r2SCAN meta-GGA run on MoAl5 (R-3c) finished: resistivity times mean free path along worst axis = 22.6 ×10⁻¹⁶ Ω m²
r2SCAN meta-GGA run on ScFeCoB2 (I-4m2) finished: resistivity times mean free path along worst axis = 13.9 ×10⁻¹⁶ Ω m², spin polarisation of current = 47 %